DFT results

| Compound | Space group | Method | Mean free path of electrons at 300 K in r2SCAN, with any correction for spin-orbit coupling [nm] | Phonon-limited resistivity at 300 K in r2SCAN, with any correction for spin-orbit coupling [μΩ cm] | Resistivity at 300 K of a square wire 8 nm wide in r2SCAN, with any correction for spin-orbit coupling [μΩ cm] | Drude lifetime of the electrons at 300 K in r2SCAN, with any correction for spin-orbit coupling [fs] | Ratio of the highest to the lowest resistivity by direction in r2SCAN, with any correction for spin-orbit coupling | Phonon-limited resistivity at 300 K along the best direction in r2SCAN, with any correction for spin-orbit coupling [μΩ cm] |
|---|---|---|---|---|---|---|---|---|
| rhombohedral Na₂Pt₃Ge (sodium platinum germanide) | R3̄m | the Boltzmann equation for a metal (on r2SCAN's electron-phonon coupling, with PBEsol's spin-orbit correction) | 9.8 | 25.86 | 51.7 | 13.8 | 1.04 | 25.50 |